Calculated properties

PBEsol predicts that tetragonal Al2ScLaO6 [P4/mmm] has a mixing energy relative to LaAlO3 and ScAlO3 in the Pm-3m structure of 12.32 meV/atom.